{"formula": "ordered Sn₀.₂₅Ge₀.₁₂₅Si₀.₆₂₅", "sg": "P3m1, #156", "case": "-1.6% biaxial strain in the (0001) plane", "xc": "OFR2", "density of electronic states g(E) within roughly 0.2 eV on either side of the Fermi level [states/eV per atom]": 0.093, "strain energy per atom [meV atom⁻¹]": 6.747, "mean in-plane stress (negative in compression) [GPa]": -2.853}
{"formula": "ZnAlGaSe₃Te", "sg": "P1, #1", "xc": "GGA-PBEsol", "electron effective mass [mₑ]": 0.16}